Calculated properties

formula, system, theory, remark, result
bare ruthenium(0001), "reaction RuCp2 → C10H9Ru* + H* (by C-H scission; RuCp2 = bis(cyclopentadienyl)ruthenium) at a full inhibitor layer of acetylacetone (enol) (bound by Hacac → C5H7O2* + ½ H2; 2.5 per nm²), less one molecule per cell,, at a gas pressure of 10 Pa, in a 1.57 nm² simulation cell", transition-state theory on rev-vdW-DF2//r²SCAN+rVV10, not checked against measurements; with estimated vibrations, Arrhenius activation energy of the reaction from the adsorbed state at 250 °C 0.22 eV; log10(k/s⁻¹) from the adsorbed state at 250 °C 10.0; log10 of the back-reaction rate constant in s⁻¹ at 250 °C 10.3; log10 of the reactive sticking probability at 250 °C -1.0
methylated a-SiO2 (SiOCH model) with 2.8 Si-CH3 and 1.4 OH per nm², "reaction O-H* + Ru(acac)3 → O-Ru(acac)2* + Hacac (Ru(acac)3 = tris(acetylacetonato)ruthenium) at a full inhibitor layer of bis(dimethylamino)dimethylsilane (bound by SiMe2(NMe2)2 + H* → SiC4H12N* + C2H7N; 0.7 per nm²), at a gas pressure of 10 Pa, in a 1.45 nm² simulation cell", transition-state theory on rev-vdW-DF2//r²SCAN+rVV10, not checked against measurements; crowded by its periodic images; one patch of a glass that a learned potential made; the slab may have a lower form; with estimated vibrations, Arrhenius activation energy of the reaction from the adsorbed state at 250 °C 2.51 eV; log10(k/s⁻¹) from the adsorbed state at 250 °C -13.7
amorphous Si3N4 with 4.3 NH2 and 4.3 NH per nm², "reaction N-H* + WCl5 → N-WCl4* + HCl at a full inhibitor layer of acetic acid (bound by AcOH + NH2* → C2H3O2* + NH3; 4.3 per nm²), less one molecule per cell,, 1.16 nm² cell, gas at 10 Pa", transition-state theory on HSE06-D3(BJ)//r²SCAN+rVV10, not checked against measurements; an unconfirmed saddle; its edge-sharing tetrahedra may be unusually reactive; one patch of a glass that a learned potential made; the slab has a lower form; with estimated vibrations, Arrhenius activation energy of the reaction from the adsorbed state at 400 °C 1.34 eV; log10(k/s⁻¹) from the adsorbed state at 400 °C 3.2; log10 of the reactive sticking probability at 400 °C -5.2
amorphous HfO2 surface with an OH density of 6.7 nm⁻², "reaction [C4H10O3Si]H* + HfCp(NMe2)3 → [C4H10O3Si]Hf(C5H5)(NMe2)2* + HNMe2 (HfCp(NMe2)3 = (cyclopentadienyl)tris(dimethylamido)hafnium) at a full inhibitor layer of butyltrihydroxysilane (bound by Si(nBu)(OH)3 + OH* → SiC4H11O3* + H2O; 4.2 per nm²), at a gas pressure of 10 Pa, in a 1.19 nm² simulation cell", transition-state theory on HSE06-D3(BJ)//r²SCAN+rVV10, "not checked against measurements; from a constrained structure, not a true saddle; one patch of a glass that a learned potential made; the reference layer relaxed to a lower form; with estimated vibrations", Arrhenius activation energy of the reaction from the adsorbed state at 250 °C 0.59 eV; log10(k/s⁻¹) from the adsorbed state at 250 °C 2.4; log10 of the reactive sticking probability at 250 °C -10.4
amorphous Al2O3 surface with an OH density of 7.2 nm⁻², "reaction Mo(C6H6)2 → Mo(C6H6)* + C6H6 at a full inhibitor layer of acetic acid (bound by AcOH + OH* → C2H3O2* + H2O; 5.4 per nm²), less one molecule per cell,, at a gas pressure of 10 Pa, in a 1.11 nm² simulation cell", transition-state theory on r²SCAN+rVV10, not checked against measurements; a lower path may exist; an unconfirmed saddle; one patch of a glass that a learned potential made; the reference layer relaxed to a lower form; the slab has a lower form; with estimated vibrations, "Arrhenius activation energy of the reaction from the adsorbed state at 250 °C 1.70 eV; log10 of the forward prefactor in s⁻¹ at 250 °C, with the adsorbed state as the initial state 11.7; log10(k/s⁻¹) from the adsorbed state at 250 °C -4.7"
bare W(110), "reaction WCl5 → WCl4* + Cl* at a full inhibitor layer of (dimethylamino)trimethylsilane (bound by SiMe3(NMe2) → SiC5H14N* + ½ H2; 2.0 per nm²), 1.48 nm² cell, gas at 10 Pa", transition-state theory on optB88-vdW//r²SCAN+rVV10, "not checked against measurements; from a constrained structure, not a true saddle; the inhibitors move aside, over an unknown barrier; with estimated vibrations", "Arrhenius activation energy of the reaction from the adsorbed state at 400 °C 0.50 eV; log10(k/s⁻¹) from the adsorbed state at 400 °C 9.5; log10 of the site-normalized forward reaction rate in s⁻¹ at 400 °C, treating the reaction as irreversible 4.0"
bare TiN(100) surface, "reaction Hf(NMe2)4 → C8H23HfN4* + H* (by C-H scission, on the surface's metal atoms; Hf(NMe2)4 = tetrakis(dimethylamido)hafnium) at a full inhibitor layer of aniline (bound by aniline → C6H6N* + ½ H2; 4.5 per nm²), at a gas pressure of 10 Pa, in a 1.78 nm² simulation cell", transition-state theory on r²SCAN+rVV10, "not checked against measurements; from a constrained structure, not a true saddle; its electronic state is in doubt; with estimated vibrations", "Arrhenius activation energy of the reaction from the adsorbed state at 250 °C 3.34 eV; log10 of the forward prefactor in s⁻¹ at 250 °C, with the adsorbed state as the initial state 7.8; log10(k/s⁻¹) from the adsorbed state at 250 °C -24.3"
bare copper(111), "reaction Hf(NMe2)4 → C8H23HfN4* + H* (by C-H scission; Hf(NMe2)4 = tetrakis(dimethylamido)hafnium) at a full inhibitor layer of 1-octanethiol (bound by OctSH → C8H17S* + ½ H2; 6.1 per nm²), less one molecule per cell,, at a gas pressure of 10 Pa, in a 1.48 nm² simulation cell", transition-state theory on rev-vdW-DF2//r²SCAN+rVV10, "not checked against measurements; from a constrained structure, not a true saddle; with estimated vibrations", Arrhenius activation energy of the reaction from the adsorbed state at 250 °C 5.04 eV; log10(k/s⁻¹) from the adsorbed state at 250 °C -38.6; log10 of the reactive sticking probability at 250 °C -53.7